DFT results

At the ωB97M-V/C-PCM//B3LYP-D4 level, the aqueous cleavage of the Si-N bond of Si(NH2)2-NH in the ring Si(NH2)2NH(SiH2NH)2 (a cluster model of silicon nitride) by water (helped by H3PO4) (3 further explicit waters, etchant at 1 mol/L, associative path) (remark: this method missed its lab check; another path, with a much lower barrier, may be taken instead; ωB97M-V's Si-N barriers are far below those from measured etch rates) shows a Gibbs energy barrier at 25 °C (largest rise from the reactants or any minimum reached first) of 53.5 kJ/mol and a log10 of the Eyring rate per bond in s⁻¹ (25 °C, 1 mol/L of etchant) of 3.4. At the r2SCAN-D4/SMD//B3LYP-D4 level, the aqueous oxidation of the Ge-Si bond of GeH(SiH3)2-SiH3 (a cluster model of SiGe) by H2O2 (3 further explicit waters, etchant at 1 mol/L, an alternative to the lowest path found, multistep oxidation) (remark: this method missed its lab check; ωB97M-V's barriers for Ge and SiGe are far above those from measured etch rates) shows a Gibbs energy barrier at 25 °C (largest rise from the reactants or any minimum reached first) of 87.6 kJ/mol. According to LC-ωPBE-D3(BJ)/SMD//B3LYP-D4, OH⁻-mediated Si–N bond breaking in the SiF₃-NHSi(OH)₃ cluster model of silicon nitride in water (with 3 extra explicit water molecules and 1 M etchant, via an associative route) (remark: this method missed its lab check; ωB97M-V's Si-N barriers are far below those from measured etch rates) has a Gibbs energy barrier at 25 °C (largest rise from the reactants or any minimum reached first) of 61.3 kJ/mol and a log10 of the Eyring rate per bond in s⁻¹ (25 °C, 1 mol/L of etchant) of 2.1. According to ωB97M-V/C-PCM//B3LYP-D4, Si–N bond scission by aqueous HF/H₃PO₄ in the SiN_x model cluster Si(NH₂)₃-N(SiH₃)₂ (3 additional explicit water molecules, 1 M preassociated etchant, alternative associative pathway, not the lowest path found) (remark: this method missed its lab check; ωB97M-V's Si-N barriers are far below those from measured etch rates) has a Gibbs energy barrier at 25 °C (largest rise from the reactants or any minimum reached first) of 120.2 kJ/mol.